DFT (PBEsol) predicts that the band of the Ge-Cl stretch of Cl bonded to Ge (one mode per cell) at the reacting site before the step H(g) + Cl* → HCl(g) (at a surface Ge atom next to Si) on (2×1) phase of Cl-covered Si(001) (supercell cross-section 2.4 nm²) has a mean length of the stretching bonds of 2.167 Å.
rev-vdW-DF2 gives the band of the antisymmetric Si-O stretch of O bonded to two Si (the higher in wavenumber of 2 such; one mode per cell) at the reacting site after the step O-H* + O-SiCl3* → (O)2SiCl2* + HCl (earlier: SiCl4 binds at O-H and loses Cl as HCl) on a-SiO₂ (4.1 OH/nm²) (supercell cross-section 1.5 nm²) (remark: one small patch, and a learned potential made the glass; the product may have lower forms) a mean length of the stretching bonds of 1.640 Å.